First-principles data

A neutral Ta-on-Mo antisite in Ta3Mo (P-1) (32-atom cell, Ta-rich) was studied in r2SCAN, where its defect formation energy equals -0.03 eV.
Within BEEF-vdW, HfSe₅ (Cmcm, no. 63) is found to have an energy of formation of -0.65 eV/atom.
Within N12-SX, the Hᵢ⁰ defect in AgCr₂H₄O₁₀Sc (P1̄, no. 2) (36 atoms/cell) (remark: doubtful: differences from other cells or methods may come from unequal k-meshes, smearings or other settings) is found to have a largest spin moment on one atom of 0.854 μB.
Within PBEsol, the S_O defect (site 2 of 3) in HfO₈Ti₃ (Immm, no. 71) (1 out of 32) is found to have a substitution energy of 4.34 eV.
Ti substituting for V in VTa4NbC6 (P3m1) (1 in 4) was studied in r²SCAN+rVV10, where its substitution energy equals -1.31 eV.
Within PBEsol, Al₂Cu₄Zn₃ (101̄0) (P3̄m1, no. 164) (t_film = 10.8 Å) is found to have a work function of 4.54 eV.
Within HISS, PdPtZn₄ (1 0 0) (C2/m, no. 12) (t_film = 4.1 Å) (remark: doubtful: it includes the strain energy of another functional's geometry) is found to have a surface energy of 1.06 J/m2.
Within r2SCAN, Pb substituting for In in InCoF6 (R-3) (1 in 4) is found to have a net spin moment of the cell of 15 μB and a largest spin moment on one atom of 3.119 μB.
Within SCAN+rVV10, HgMg₂S₃ (0 1 0) (Fdd2, no. 43) (t_film = 6.1 Å) is found to have a computed band gap of 2.60 eV.
Within PBEsol, the Pt_Pd defect in GePPd₂Sr (I4mm, no. 107) (1 out of 10) is found to have a density of states within about 0.4 eV of the Fermi level of 0.490 states/eV per atom.
The I_Se defect in a sheet of S₃SeSn₂ (1 out of 6) was studied in r2SCAN, where its lattice constant a equals 7.470 Å, its lattice constant b equals 12.89 Å, its height between the outermost atoms equals 3.668 Å, its mean distance from the doped site to its 3 nearest neighbours equals 3.085 Å and its change in area per atom equals 0.900 %.
The V_Ga⁰ defect in Al₂GaN₅Sc₂ (Imm2, no. 44) (50 atoms/cell) was studied in PBEsol, where its net spin moment of the cell equals 3 μB and its largest spin moment on one atom equals 0.559 μB.
Co₄Ge₄ScSn₂ (0 0 1) (I4̄2m, no. 121) (t_film = 4.1 Å) was studied in PET-OMat-S (machine-learned potential), where its surface energy equals 1.33 J/m2.
Within PBEsol, Co₅FeZr₆ (Cmmm, no. 65) is found to have a longitudinal speed of sound in a polycrystal of 5.097 km/s, a transverse speed of sound in a polycrystal of 2.400 km/s and an elastic Debye temperature of 322.3 K.
Within PBEsol, CoIrZnZr (1 1 0) (F4̄3m, no. 216) (t_film = 6.5 Å) is found to have a surface energy of 2.13 J/m2.
Ca₄Sr₃Zn (1 1 0) (P4/mmm, no. 123) (t_film = 8.2 Å) was studied in HSE06, where its computed band gap equals 0.00 eV.
The (110) surface of CaLa4Ag5 (P4/mmm) (7.8 Å film) was studied in r2SCAN, where its work function equals 2.92 eV.
Within PBEsol, a (100) film of Hf4TiC5 (about 7 Å thick ({310} on the underlying cubic axes), with B for the outermost C) is found to have a work function of 3.93 eV.
Hg₃Te₅Zn₂ (R3m, no. 160) was studied in SevenNet-0+D3(BJ) (machine-learned potential), where its volume equals 32.1 Å³/atom.
The Laᵢ⁰ defect in La₂MgRh₄Si₃ (P4̄m2, no. 115) (30 atoms/cell) was studied in HSE06, where its density of states within about 0.4 eV of the Fermi level equals 0.381 states/eV per atom.
The Ba_Cs defect in CsTe (Pbam, no. 55) (x_Ba = 25%) was studied in PBEsol (remark: doubtful: the moment doesn't fit the electron count, so bands are partly filled on this k-mesh), where its net spin moment of the cell equals 0.900 μB and its largest spin moment on one atom equals 0.328 μB.
Within rMS-RPBEl, Ge₂RhYZn (1 0 0) (I4̄m2, no. 119) (t_film = 6.0 Å) (remark: doubtful: it includes the strain energy of another functional's geometry) is found to have a surface energy of 1.36 J/m2.
The W_Mo defect (site 2 of 4) in Mo₇Ta (R3̄m, no. 166) (1 out of 28) was studied in PET-MAD-S 1.6 (machine-learned potential), where its substitution energy equals 0.04 eV.
Within vdW-DF-C09, BaIn₃Mg (I4̄m2, no. 119) is found to have a density of states within about 0.2 eV of the Fermi level of 0.334 states/eV per atom.
Ga₂MoNb₂ (1 0 1) (P4/mbm, no. 127) (t_film = 7.8 Å) was studied in HSE06, where its work function equals 3.99 eV.
The V_Ni⁰ defect in CoHfNi₄ (F4̄3m, no. 216) (24 atoms/cell) was studied in PBEsol+DMFT, where its largest lasting moment of a d shell in the paramagnet equals 1.570 μB and its largest instantaneous moment of a d shell equals 1.825 μB.
Within HSE06+D3(BJ), SrCaSCl2 (P2/m) is found to have a hole mass (harmonic mean over directions) of 1.049 m_e, a shear modulus (Hill average) of 15.20 GPa, a Young's modulus (Hill average) of 38.64 GPa, a highest zone-centre vibration of the computed cell of 271.4 cm⁻¹, an energy of mixing from Ca2SCl2 and Sr2SCl2 in the R-3m structure of 7.291 meV/atom and a Poisson's ratio (Hill average) of 0.271.
The V_Sc⁰ defect in CoGa₄RuSc₃ (P3, no. 143) (27 atoms/cell) was studied in optB88-vdW, where its density of states within about 0.4 eV of the Fermi level equals 0.625 states/eV per atom.
RhNi4Cu15 (P4/mmm) was studied in PBEsol, where its elastic constant C33 equals 223.3 GPa, its elastic constant C44 equals 95.37 GPa and its Poisson's ratio (Hill average) equals 0.359.
The (100) surface of LaYSbO2 (I4mm) (3.9 Å film) was studied in HSE06, where its computed band gap equals 0.00 eV.
Within LDA, Ag₂BaInMg (1 0 0) (I4̄m2, no. 119) (t_film = 9.0 Å) is found to have a work function of 3.47 eV.
F₂HfO₆P₂ (P3̄m1, no. 164) was studied in HSE06+D3, where its computed band gap equals 6.74 eV.